Simulation summary

interstitial O atom in the vicinity of the a-HfO2/a-Al2O3 interface, 3.2 Å into amorphous HfO2 from interface 2, bonded to 1 Al + 1 Hf + 1 O at charge +2 and to 1 Al + 2 Hf at charge -2 by HSE06 (remark: one site in one model; shallow levels aren't counted; includes a wider rearrangement of the stack; its depth differs with its charge) -> equilibrium trap charge state with E_F at E_v of a-HfO2 2 e, defect charge state with the Fermi level at the conduction band edge of amorphous HfO2 -2 e